First-principles data

r2SCAN meta-GGA gives La3GaSn6 [Cmmm] a DOS at EF with SOC of 0.57 per eV per atom.
r2SCAN meta-GGA predicts that Pt3O4 [Pm-3n] has a bare plasma frequency ωpl of 3.36 eV, a Fermi-surface rms average of vF of 3.01 ×10⁵ m/s and an interconnect figure of merit ρλ of 16.6 ×10⁻¹⁶ Ω m².
r2SCAN meta-GGA predicts that Lu2Ti2O7 [P21] has an E_f of -3.6 eV per atom.
r²SCAN+rVV10 predicts that Rb2IrBr4F2 [I4/mmm] has an E_f of -1.5 eV per atom.
r²SCAN+rVV10 predicts that RbHgICl2 [Pmmn] has a 4p orbital population per Rb atom (occupied states) of 6.0, a rubidium 4p band centre (filled states only, valence band top at zero) of -9.44 eV, a 5d orbital population per Hg atom (occupied states) of 9.9, a mercury 5d band centre (filled states only, valence band top at zero) of -5.73 eV, a 5p orbital population per I atom (occupied states) of 5.4 and an iodine 5p band centre (filled states only, valence band top at zero) of -0.96 eV.
r²SCAN+U gives LiMn(PO4)(OH) [P-1] an effective mass of holes at an angle of 21° to [10−1] of 4.0 m0, an effective mass of holes at an angle of 16° to [1−11] of 7.0 m0 and an effective mass of holes at an angle of 28° to [110] of 16 m0.
r2SCAN meta-GGA gives Sc2TiO5 [Cmc21] an electron effective mass mn* (density of states) of 7.4 m0, an electron effective density of states (Nc) at 300 K of 5.1e+20 per cm³, an E_CB2 − E_CB1 of 0.00 eV, an effective hole mass of 1.8 m0, a m*_DOS,h of 2.7 m0 and an effective density of states in the valence band at 300 K of 1.1e+20 per cm³.
r²SCAN+U predicts that FeTiRuO6 [P-31c] has a shear modulus G of 101 GPa, a Young's modulus E of 258 GPa, a Poisson's ratio of 0.28, a volumetric mass density of 5.34 g/cc, a hydrostatic bulk modulus of 191 GPa and an elastic anisotropy index Aᵁ of 0.22.